Computed values

When Sr2La2Ag2SeS5 [Cm] is calculated with DFT-PBEsol (remark: doubtful), the mh* (harmonic average over directions) is 0.465 mₑ. We ran r2SCAN+SOC on K4PdPtH4 [Cmmm] (remark: doubtful) and found that its mh* (harmonic average over directions) is 0.591 mₑ. We ran rev-vdW-DF2 on Pb2SrHf2O7 [I4/mmm] and found that its mh* (harmonic average over directions) is 1.153 mₑ. We ran DFT-r2SCAN on AcInSe2 [P2_1/m] and found that its mh* (harmonic average over directions) is 1.070 mₑ. When RbAlCl6 [P1] is calculated with vdW-DF3-opt1 (remark: doubtful), the mh* (harmonic average over directions) is 3.685 mₑ. We ran r2SCAN+D3(BJ)-ATM on MgCdZnTeO6 [R3] and found that its mh* (harmonic average over directions) is 2.382 mₑ. We ran rev-vdW-DF2 on Ge2Sb2S2Te3 [R3m] and found that its mh* (harmonic average over directions) is 0.966 mₑ, its VRH shear modulus G is 16.52 GPa, its E_Hill is 42.67 GPa, its second-order elastic constant C11 is 68.11 GPa and its second-order elastic constant C12 is 31.14 GPa. We ran r2SCAN+rVV10+SOC on YAgPb2S4 [P2/m] (remark: doubtful) and found that its mh* (harmonic average over directions) is 0.323 mₑ. When CsKH2Br4 [I422] is calculated with DFT-r2SCAN (remark: doubtful), the mh* (harmonic average over directions) is 1.177 mₑ. When RbYIn2I6 [R3] is calculated with DFT-PBEsol, the mh* (harmonic average over directions) is 0.660 mₑ, the VRH shear modulus G is 2.09 GPa, the E_Hill is 5.92 GPa, the second-order elastic constant C11 is 16.11 GPa and the second-order elastic constant C12 is 13.87 GPa. We ran EV93 on SrCaMgP2 [Cmc21] and found that its mh* (harmonic average over directions) is 0.582 mₑ. When In3GaAlP5 [R3m] is calculated with r2SCAN+D4, the mh* (harmonic average over directions) is 0.244 mₑ. When SrCaZr2N4 [P4mm] is calculated with DFT-r2SCAN, the mh* (harmonic average over directions) is 0.619 mₑ. When Ag2InBS4 [I-4] is calculated with PBEsol+D3, the mh* (harmonic average over directions) is 0.724 mₑ. We ran DFT (LDA) on MgCdZn2S3Se [Cm] and found that its mh* (harmonic average over directions) is 0.392 mₑ, its VRH shear modulus G is 24.53 GPa, its E_Hill is 65.98 GPa, its Γ-point frequency of the computational cell's topmost phonon branch is 357.7 cm⁻¹, its excess enthalpy over a mechanical mixture of Cmm2 Cd2Zn2S3Se and Cmm2 Mg2Zn2S3Se is -0.796 meV per atom and its Poisson's ratio νH in the Hill approximation is 0.345. We ran HSE06+D3(BJ) on MgV2I6 [C2/m] (remark: doubtful) and found that its mh* (harmonic average over directions) is 2.359 mₑ. We ran HISS on RbLiTeI6 [P312] (remark: doubtful) and found that its mh* (harmonic average over directions) is 4.632 mₑ. We ran DFT (LDA) on In3Ga2AlP2As4 [P1] and found that its mh* (harmonic average over directions) is 0.128 mₑ and its excess enthalpy over a mechanical mixture of R3 Ga5AlP2As4 and R3 In5AlP2As4 is 7.737 meV per atom. We ran WC on Ag2SnGeCl6 [R3] and found that its mh* (harmonic average over directions) is 1.798 mₑ. When Sr4GeSe5 [I4] is calculated with DFT (LDA), the mh* (harmonic average over directions) is 0.824 mₑ. We ran TASK on RbIn2TlSe4 [P-6m2] and found that its mh* (harmonic average over directions) is 0.902 mₑ. When CdHgZn4Se2Te4 [C2] is calculated with GLLB-SC, the mh* (harmonic average over directions) is 0.169 mₑ. When BaLaNO [R3m] is calculated with DFT-r2SCAN, the mh* (harmonic average over directions) is 1.130 mₑ. When YInGa2N4 [P3m1] is calculated with DFT (LDA), the mh* (harmonic average over directions) is 0.688 mₑ. When Ga4S4TeSe [Imm2] is calculated with r2SCAN+D3(BJ), the mh* (harmonic average over directions) is 2.073 mₑ. When Be2Si2P3As [C2] is calculated with DFT-r2SCAN, the mh* (harmonic average over directions) is 0.282 mₑ. We ran DFT-r2SCAN on B3PAsSb [Imm2] and found that its mh* (harmonic average over directions) is 0.228 mₑ. When Cs3NaAu4 [Pm-3m] is calculated with mBJ, the mh* (harmonic average over directions) is 0.610 mₑ. We ran MS0 on HfGeSi2O8 [Immm] and found that its mh* (harmonic average over directions) is 1.564 mₑ. We ran DFT (LDA) on Zn4AsPN6 [Cm] and found that its mh* (harmonic average over directions) is 0.844 mₑ and its excess enthalpy over a mechanical mixture of Cmc21 Zn2PN3 and Cmc21 Zn2AsN3 is 4.613 meV per atom. When Na2CaSbH [P4/mmm] is calculated with DFT-PBEsol (remark: doubtful), the mh* (harmonic average over directions) is 0.422 mₑ. We ran DFT-r2SCAN on Cd7S2Se3Te2 [R3m] and found that its mh* (harmonic average over directions) is 0.275 mₑ.